Compound, System, Functional, Sn effective coordination number, Mean bond distance of Sn to its bonded neighbours [Å], Zr effective coordination number, Mean bond distance of Zr to its bonded neighbours [Å], O effective coordination number, Mean bond distance of O to its bonded neighbours [Å]
polar Pca2₁ phase of ZrO2 with 6.25 cat.% Sn, "in-plane cell vectors of the polar phase's (111) plane scaled by -2% biaxial strain, own orientation of lowest energy, one special quasi-random Zr30Sn2O64 cell", r²SCAN+rVV10, 6.7, 2.111, 6.8, 2.133, 3.4, 2.130